[ωB97M-V//ωB97X-D3(BJ)] gas-phase dissociation Mo(NtBu)2(NMe2)2⁺ → Mo(NtBu)2(NMe2)⁺ + NMe2 (remark: not checked against measurements): 0 K dissociation energy = 2.66 eV
[DD-PBE0 on HSE06 geometries] wurtzite GaN (P63mc), Ga on N's site, charge -1, spin 1/2, about Cs symmetry, nucleus: Ga with 4 N at 1.92 to 1.96 Å, 4.99 Å from the atom with the most spin, mean of 2 alike: ⁶⁹Ga quadrupole coupling constant = 5.88 MHz, net spin within the atom's Voronoi cell = 0.007 electrons
[r²SCAN + Landauer transport] interface between bcc vanadium (110) and fcc rhodium (111), listed from the bottom up, strained by up to 2.5%, close-packed rows parallel (remark: this method missed its lab check; an idealized interface; may not be converged; its magnetic state is unsure): RA_↑ = 2.70 fΩ m², specific resistance, ↓ spin channel only = 2.78 fΩ m²
[CCSD(T)//PBE0-D3(BJ)] gas-phase reaction SiHMe(OEt)2 + HF → SiHF(OEt)2 + CH4 (remark: not checked against measurements; the barrier from the reactants' complex may be much higher): enthalpy of activation, ΔH‡, at T = 298 K for a single step, with separated reactants as the zero of enthalpy = 138.7 kJ mol⁻¹
[r²SCAN + transition-state theory with a kT/h prefactor] O vacancy near the interface of monoclinic HfO2 with its (001) face on amorphous SiO2, 0.2 Å into the monoclinic HfO2 from interface 1, total charge 0, reaction: the O vacancy + H2 → 2 H on its cations (remark: one path at one site in one model; not checked against measurements): log10 of the zero-point-energy-corrected forward reaction frequency in Hz (s⁻¹) at 125 °C = 2.9, log10 of the zero-point-energy-corrected forward reaction frequency in Hz (s⁻¹) at 400 °C = 7.2, log10(k_rev/s⁻¹) with zero-point energy correction at 125 °C = -7.3, log10(k_rev/s⁻¹) with zero-point energy correction at 400 °C = 1.2
[r²SCAN+rVV10//rev-vdW-DF2] Al/Rh-terminated RhAl(110): Al(CH2CHCH2)(N(CH3)2)* -> Al(CH2CHCH2)* + N(CH3)2* (remark: the same calculation in rev-vdW-DF2 missed its lab check): intrinsic activation energy of the surface step, from the adsorbed reactant = 0.90 eV
[r2SCAN] amorphous In-Ga-Zn oxide (In:Ga:Zn = 2:3:1), In atom (neighbours O at 2.13, 2.16, 2.16 and 2.25 Å; nearest metal In at 3.29 Å; 2.28 Å from the defect) with the most spin in its sphere at an O vacancy (charge +1; the missing O was bonded to 2 In and 1 Ga; nearest metals In at 2.3 Å, In at 2.4 Å, Ga at 2.9 Å, In at 3.0 Å and Zn at 3.4 Å) (remark: a learned potential made the glass; it may ionize in a larger cell; this form is never the stable one in HSE06): site-projected s spin magnetisation (PAW sphere) = 0.181 electrons, p spin population ρp inside the atom's PAW sphere = 0.057 electrons, atomic d spin population ρd within the PAW radius = -0.002 electrons
[r²SCAN+rVV10] polar o-HfO2 with 6.25% of the cations replaced by B and 1.56% of the O sites left vacant as compensation, stress-free, one quasi-random Hf30B2O63 cell, uniform polarization reversal with the polar and spacer layers swapping roles (remark: not checked against measurements; the band's highest image may be no saddle; another path to the same state is lower): polarization reversal barrier = 94.0 meV per formula unit
[r2SCAN] amorphous indium zinc oxide (1:1 In:Zn) with one O replaced by F, charge +1, as a fluoride ion, with F bonded to Zn at 2.10 Å, In at 2.12 Å, In at 2.26 Å (remark: a learned potential made the glass): highest harmonic wavenumber of the defect with the host atoms frozen = 408 cm-1, QTAIM charge of that F atom = -0.79 e
[LAK] LaNi9Si2 (I41/amd), r2SCAN structure: ballistic conductance per unit area across the (001) plane = 0.512 ×10¹⁵ S/m², ballistic conductance per unit area across the (100) plane = 0.280 ×10¹⁵ S/m², ballistic conductance per unit area across the (110) plane = 0.298 ×10¹⁵ S/m², ballistic conductance per unit area across the (101) plane = 0.463 ×10¹⁵ S/m², ballistic conductance per unit area across the (111) plane = 0.436 ×10¹⁵ S/m²
[CCSD(T)//ωB97X-D3(BJ)] gas-phase dissociation SiH(OEt) → SiH + OEt (remark: not checked against measurements; a structure keeps a stray imaginary mode): 0 K bond dissociation energy = 4.68 eV
[RPBE] hexagonal cobalt (P63/mmc, hexagonal), Ge_Co at a basal <a>-type edge dislocation, Burgers vector 1/3⟨11-20⟩, line along ⟨1-100⟩, glide plane (0001), one defect per 8.7 Å of line: nearest-neighbor distance of Ge in the bulk = 2.54 angstrom, q_Löwdin(Ge), bulk = -0.82 e, Hirshfeld magnetic moment of Ge in the bulk = 0.10 Bohr magnetons
[PBEsol on HSE06 geometries] sinoite (disilicon dinitride oxide), Ge(Si), charge -1, spin 1/2, about C1 symmetry, nucleus: Si with 1 O at 1.63 Å and 3 N at 1.69 to 1.74 Å, 3.1 Å from the atom with the most spin (remark: this charge is never the stable one; the isotropic part lacks core polarization): isotropic hyperfine constant a(²⁹Si) = -10.5 MHz, ²⁹Si anisotropic HFCC A_aniso (A∥ = A_iso + 2A_aniso) = -1.24 MHz
[harmonic transition-state theory on optB88-vdW//rev-vdW-DF2] *SiH3F → *SiH2F + *H on TaSi2(10-12) (Si-terminated) (remark: the same calculation in rev-vdW-DF2 missed its lab check on barriers): log10 k_fwd (s⁻¹) at 200 °C = 12.7, log10 k_fwd (s⁻¹) at 300 °C = 12.8, log10 k_fwd (s⁻¹) at 400 °C = 12.9, log10 kb (s⁻¹ per site, unit coverages) at 300 °C = 9.7, log₁₀ of the surface reaction probability per collision from the gas phase at 300 °C = 0.0
[detailed balance with unit sticking on optB88-vdW//rev-vdW-DF2] surface-bound MoO2Br on silicon-terminated tetragonal MoSi2(112) (remark: the same calculation in rev-vdW-DF2 missed its lab check on binding energies; the surface itself rearranges): common logarithm of the desorption rate coefficient k_des in s⁻¹ at 200 °C = -31.9, common logarithm of the desorption rate coefficient k_des in s⁻¹ at 300 °C = -23.0, common logarithm of the desorption rate coefficient k_des in s⁻¹ at 400 °C = -16.9
[rev-vdW-DF2] single Al adatom on 1L-MoS2 (remark: the same calculation in r2SCAN+rVV10 missed its lab check on barriers): lowest hopping diffusion barrier = 0.186 eV
[r2SCAN] O on N's site in a stack of amorphous Al2O3 between TiN(001) electrodes, 4.2 Å inside the electrode from interface 1, at a site bonded to 6 Ti, 8.6×10¹³ per cm² (remark: one site in one model; only its sign was checked against measurements): electron injection barrier shift (positive = EWF increase) = 0.03 eV
[RPBE//r²SCAN+rVV10] NiF2(110) facet, reaction Ni(CH3)* + F* → Ni vacancy + NiF(CH3)(g) at a top Ni atom (originally bonded to 5 F), 1.20 nm² cell (remark: not checked against measurements): E_des of the etch product = 1.96 eV
[RPBE//rev-vdW-DF2] Mo(110) with adsorbed cyclo-CH(O)CHCHCHCHCH (remark: the same calculation in rev-vdW-DF2 missed its lab check): formation energy taking H2O(g), CH4(g) and H2(g) as reference states = 6.59 eV
[r²SCAN+rVV10] clean ruthenium (0001) surface, reaction CoCp(CO)2 → C7H4CoO2* + H* (by C-H scission; CoCp(CO)2 = dicarbonyl(cyclopentadienyl)cobalt) at a full inhibitor layer of butanethiol (bound by BuSH → C4H9S* + ½ H2; 5.7 per nm²), 1.57 nm² cell (remark: not checked against measurements; a higher saddle may lie on the way; an unconfirmed saddle; the inhibitors move aside, over an unknown barrier): energy of the transition state with respect to the separated reactants = 2.48 eV, activation barrier from the adsorbed state = 2.88 eV, ΔE‡ shift of the TS level by the inhibitor (inhibited − uninhibited, best site on each) = 5.70 eV
[r2SCAN] low-density a-InGaZnO4 (ρ = 4.75 g/cm³), O atom (bonded to 1 In, 1 Ga and 1 Zn; 3.78 Å from the defect) at an O vacancy (charge +2; the missing O was bonded to 3 In; nearest metals In at 2.2 Å, In at 2.3 Å, In at 2.6 Å, Ga at 3.3 Å and Zn at 3.7 Å) (remark: not checked against measurements; a learned potential made the glass; includes a lasting rearrangement of the glass; without the cell's charged background, about 0.2 eV higher per unit of positive charge; with the core hole its sign may differ): O 1s BE shift (initial state only) vs. mean O BE of the defect-free film = 0.07 eV, change in the atom's initial-state O 1s binding energy on introducing the defect = -0.01 eV
[r2SCAN] wurtzite zinc oxide (P63mc, hexagonal), Mn(Zn), in its lowest form at each charge (remark: not checked against measurements): lowest principal value of the defect elastic dipole, q = +2, Fermi energy at the valence-band maximum (expansion positive) = 2.7 eV, P2 (principal elastic dipole components ordered P1 ≤ P2 ≤ P3, positive = expansive), q = +2, EF = E_VBM = 4.8 eV, largest elastic dipole eigenvalue at charge +2, Fermi energy at the valence-band maximum (positive if the lattice expands) = 8.5 eV
[a collision-limit estimate on ωB97M-V//PBE0-D3(BJ)] gas-phase reaction In(dmae) → In + dmae, dmae: 2-dimethylaminoethoxo (remark: not checked against measurements; spin-orbit coupling is treated only roughly): log10 of an upper bound on the high-pressure rate constant in s⁻¹ at 200 °C = -23.8, log10 of an upper bound on the high-pressure rate constant in s⁻¹ at 300 °C = -16.7, log10 of an upper bound on the high-pressure rate constant in s⁻¹ at 400 °C = -11.7
[rev-vdW-DF2] MoON adsorbed on Mo/N-terminated β-Mo2N(001): net Bader charge of the adsorbate = -1.07 e, ΔΦ upon adsorption (1 adsorbate per 1.08 nm²) = 0.13 eV, highest unscaled harmonic adsorbate frequency ω_max = 759 cm-1
[r²SCAN ΔSCF on r²SCAN+rVV10 geometries] clean (110)-oriented NiAl surface, Si atom (bonded to H and 3 N) of intact adsorbed SiH(NMe2)3, coverage 1.08 per nm² (remark: its lab check passed, but had no case like this; at best metastable, as a reacted form is lower; the hole is probably overscreened in this small cell): Si 2p3/2 core-level binding energy relative to EF (calibrated against one experimental peak) = 102.22 eV
[optB88-vdW//rev-vdW-DF2] SiClF2/NiSi(111) with mixed Ni/Si termination (remark: the same calculation in rev-vdW-DF2 missed its lab check): ΔE_form (ref. HF(g), SiH4(g), HCl(g), H2(g)) = -4.47 eV
[ωB97M-V//r²SCAN+rVV10] amorphous Al2O3 film surface with an areal OH density of 7.2/nm², reaction AlMe3 → AlMe2* + Me* (AlMe3 = trimethylaluminium) at a full inhibitor layer of bis(dimethylamino)dimethylsilane (bound by SiMe2(NMe2)2 + H* → SiC4H12N* + C2H7N; 1.8 per nm²), 1.11 nm² cell (remark: not checked against measurements; one patch of a glass that a learned potential made; the slab has a lower form): E(adsorbed products) − E(separated reactants) = -0.77 eV
[HSE06 + one-dimensional multiphonon theory] germanium-I, Au(Ge), net spin 0 μB at charge -1 and 1 μB at charge -2 (remark: the spin is unsure; such values missed their lab check badly, and real capture can be far faster): direct NMP electron capture cross section, 300 K, charge state -1 = 3.7e-17 cm², direct NMP electron capture cross section, 150 K, charge state -1 = 2.5e-17 cm², direct NMP electron capture cross section, 450 K, charge state -1 = 3.9e-17 cm², direct multiphonon electron capture coefficient at 300 K for the defect in charge state -1 = 9.4e-10 cm³/s, thermal activation energy of σn near 300 K, electron capture at q = -1 = 0.01 eV
[r²SCAN+rVV10] methyl-terminated amorphous SiO2 with residual OH (2.8 Si-CH3 and 1.4 OH per nm²), a model of SiOCH, full inhibitor layer of hexafluoroacetylacetone (enol) (bound by Hhfac + OH* → C5HO2F6* + H2O), 1.45 nm² cell, 0.7 molecules per nm² (remark: another form might fill its gaps; one patch of a glass that a learned potential made; the slab may have a lower form; this layer may not form): van der Waals surface coverage = 0.30, largest opening diameter = 7.9 angstrom, average height of each molecule's highest atom above the surface = 3.3 angstrom
[r²SCAN+rVV10] polar orthorhombic (Pca21) Hf0.5Zr0.5O2 with Bi on 18.8% of the cation sites and compensating vacancies on 4.69% of the O sites, stress-free, one quasi-random Hf13Zr13Bi6O61 cell, uniform polarization reversal with the polar and spacer layers swapping roles (remark: not checked against measurements; includes an atom's hop to another site): polarization reversal barrier = 56.1 meV per formula unit, end-point energy difference of the switching path (final minus initial) at fixed dopant arrangement = 42.5 meV per formula unit, spontaneous polarisation along c, taken as half the switched charge = 38.2 μC cm⁻²
[rev-vdW-DF2] one Li atom on free-standing pristine monolayer 1H-TaS2, at the transition state for passing through: absolute out-of-plane displacement from the sheet mid-plane = 0.00 angstrom, electrons lost by Li according to Bader charge analysis = 0.79 e, Hirshfeld-partitioned spin magnetization on Li = 0.00 Bohr magnetons, total magnetic moment = 0 Bohr magnetons, shortest lithium–tantalum distance = 2.25 angstrom, shortest lithium–sulfur distance = 2.40 angstrom
[r²SCAN-D4/SMD//B3LYP-D4] the aqueous reaction HCl + Y(OH)2(OHf(OH)3)(H2O) → HfCl(OH)3 + Y(OH)3(H2O), undissociated molecules at 1 mol/L in pure water, no explicit solvent (remark: checked against only a few measurements): Gibbs free energy change for the reaction at 25 °C = -28.4 kJ mol⁻¹